First-principles data

Crystal  Case  Theory  Remark  Only thermodynamically stable charge state [e]
GaAs  complex of a Te atom occupying an As lattice site and a B atom occupying a Ga lattice site  DFT-HSE06  shallow levels aren't counted  1
Si  complex of substitutional Ge and substitutional Bi  DFT-HSE06  shallow levels aren't counted  1